First-principles data

1. gas-phase reaction MoCl4(NCMe)2 + H2 → MoHCl3(NCMe)2 + HCl, NCMe: acetonitrile: transition-state theory on CCSD(T)//PBE0-D3(BJ) (remark: not checked against measurements; oxidative addition wasn't searched) log10(k′/s⁻¹), with k′ the pseudo-first-order rate constant at 100 Pa co-reactant and 200 °C -10.1, log10(k′/s⁻¹), with k′ the pseudo-first-order rate constant at 100 Pa co-reactant and 300 °C -7.6, log10(k′/s⁻¹), with k′ the pseudo-first-order rate constant at 100 Pa co-reactant and 400 °C -5.8